Computed values

LAK on r2SCAN geometries gives an O atom (bonded to 1 In and 2 Ga; 2.60 Å from the defect) at an O vacancy (charge 0; the missing O was bonded to 2 Ga and 1 Zn; nearest metals Ga at 1.6 Å, Ga at 1.7 Å, Zn at 2.6 Å, Ga at 3.3 Å and Zn at 3.5 Å) in amorphous InGaZnO4 of low density (5.24 g/cm³) (remark: such values missed their lab check; a learned potential made the glass) an oxygen-17 quadrupolar coupling C_Q of 4.75 MHz.